First-principles data

Crystal	System	Theory	Remark	Passivation reaction energy (negative if exothermic) exchanging atoms with black P and Si (Fermi level at mid-gap of Al0.25Ga0.75N) [eV]
P substituting for the Si of a Si dangling bond with three N back-bonds near the interface of Si₃N₄ on the polar faces of Al₀.₂₅Ga₀.₇₅N	1.0 Å into the amorphous Si3N4 from interface 2, the N face, (000-1), of Al0.25Ga0.75N against Si3N4	HSE06	one site in one model; not checked against measurements	2.09